Calculated properties

HSE06 predicts that the Au-Zn compound AuZn2 (C2/m, #12) has a calculated band gap Eg of 0.00 eV.
LDA predicts that Zr2N (zirconium nitride) (P-3m1, #164) has an average DOS within approximately ±0.2 eV of the Fermi level of 1.029 states/eV per atom and a mean Fermi velocity ⟨vF⟩ of 2.513 10⁵ m/s.
MACE-MPA-0 (machine-learned potential) gives BaScAuTe3 (barium scandium gold telluride) (Cmcm, #63) a volume per atom of 30.6 Å3/atom.
r2SCAN gives Be2CdZn3Te6 (beryllium cadmium zinc telluride) (P3m1, #156) ([1-100]–[11-20] shear strain: +4.5%) an E_strained − E_unstrained of 4.704 meV/atom and a stress in shear of 1.211 GPa.
r2SCAN predicts that NiCuTe (nickel copper telluride) (F-43m, #216) has an a-axis length of 5.826 Å, a ρ of 8.393 g/cm3 and an average nearest-neighbour interatomic distance of 2.523 Å.
SOGGA11-X gives Li2PbGeSe4 (I-42m, #121) a calculated Eg (direct) of 4.054 eV.
r2SCAN predicts that Ti3NiPd2Ge3 (titanium nickel palladium germanide) (Amm2, #38) (+4.5% [100] uniaxial strain) has a maximum first-shell Pd–neighbour separation r_max of 3.088 Å and an average transverse strain of -1.408 %.
PBEsol predicts that HgSn4S5 (mercury tin sulfide) (R-3m, #166) (lattice fixed to that of PbSn4S5) has a calculated band gap Eg of 0.00 eV.
HSE06 predicts that the Co-Ni-Ru compound Co3NiRu4 (Im-3m, #229) (remark: doubtful) has a lowest zone-center optical phonon frequency (negative if imaginary) of 69.63 cm-1.
r2SCAN predicts that AlB3N4 (P-43m, #215) (-1% [110] uniaxial strain) has an E_strained − E_unstrained of 1.494 meV/atom and a uniaxial stress (tension positive) of -6.459 GPa.
HSE06 gives TiRuAl2 (F-43m) a calculated band gap Eg of 0.86 eV.
HSE06 predicts that Sc2Se2Te (Immm, #71) has a calculated Eg (direct) of 2.118 eV.